DFT results

SD-Li2PO2N (gap: HSE06, wavelength: 589, thickness: 500) was studied in r²SCAN, where its calculated Kane energy at the minimum direct band gap equals 0.00 eV.